[LDA] Ru segregated at the fcc Cu Σ5 (210)[001] symmetric tilt GB, substituted for Cu, areal solute concentration 3.5 atoms/nm² (remark: the functionals differ on the solute's moment): magnetic moment of the Ru solute = 0.00 μB